alpha-cristobalite SiO$_{2}$ (101) surface carrying 4.9 × 10¹⁴ single silanols/cm², band of the Si-O stretch of OH bonded to Si (mixed with the motion of the slab's own bonds; 2 modes per cell) at the reacting site after the step O-H* + Si(nPr)Cl3 → O-SiCl3* + C3H8, cell area 1.6 nm² / r²SCAN+rVV10 (remark: such values missed their lab check in r2SCAN+rVV10; the product may have lower forms) / harmonic wavenumber of the band's lowest mode 953 cm-1 / harmonic wavenumber of the band's highest mode 979 cm-1 / harmonic wavenumber (as seen by a field normal to the surface) 963 cm-1 / harmonic wavenumber (as seen by a field parallel to the surface) 974 cm-1
hydroxylated α-Al$_{2}$O$_{3}$(0001) surface with 15.3 bridging OH groups per nm², band of the antisymmetric deformation of CH3 bonded to O (mixed with the umbrella of CH3 bonded to O; 4 modes per cell) at the reacting site after the step O-H* + SiPh(OMe)3 → O-SiPh(OMe)2* + MeOH, cell area 1.4 nm² / r²SCAN+rVV10 (remark: such values missed their lab check in r2SCAN+rVV10; the product may have lower forms) / harmonic wavenumber of the band's lowest mode 1478 cm-1 / harmonic wavenumber of the band's highest mode 1494 cm-1
bare ruthenium (0001) substrate, band of the C-C stretch of CH bonded to two C and Ru (mixed with the bend of CH bonded to two C and Ru; the highest in wavenumber of 4 such; 4 modes per cell) at the reacting site after the step RuCp2 → C10H9Ru* + H* (RuCp2 dissociates at a C-H bond of a ring), cell area 1.0 nm² / r²SCAN+rVV10 (remark: such values missed their lab check in r2SCAN+rVV10; the product may have lower forms) / harmonic wavenumber of the band's lowest mode 1374 cm-1 / harmonic wavenumber of the band's highest mode 1411 cm-1
4H-SiC(0001) with one Si–H bond at every outermost Si atom, band of the umbrella of CH3 bonded to N (mixed with the antisymmetric deformation of CH3 bonded to N; 6 modes per cell) at the reacting site after the step Si-H* + Hf(NMe2)4 → Si-Hf(NMe2)3* + HNMe2, cell area 1.0 nm² / r²SCAN+rVV10 (remark: the product may have lower forms) / harmonic wavenumber of the band's lowest mode 1416 cm-1 / harmonic wavenumber of the band's highest mode 1454 cm-1
β-Si3N4(0001) with 6.0 NH2 and 6.0 NH per nm², band of the rock of CH3 bonded to C (mixed with the C-C stretch of CH3 bonded to C; the 3rd highest in wavenumber of 4 such; 4 modes per cell) at the reacting site after the step N-H* + Mo(NtBu)2(NMe2)2 → N-Mo(NtBu)2(NMe2)* + HNMe2, 1.5 nm² cell / r²SCAN+rVV10 (remark: such values missed their lab check in r2SCAN+rVV10; the product may have lower forms) / harmonic wavenumber of the band's lowest mode 918 cm-1 / harmonic wavenumber of the band's highest mode 955 cm-1
Si(111) covered with adsorbed H, band of the bend of GeH bonded to three Si (4 modes per cell) at the reacting site before the step H* + H* → H2(g) (at two neighbouring top atoms (Ge-H and Ge-H)), cell area 1.2 nm² / r²SCAN+rVV10 / harmonic wavenumber of the band's lowest mode 568 cm-1 / harmonic wavenumber of the band's highest mode 579 cm-1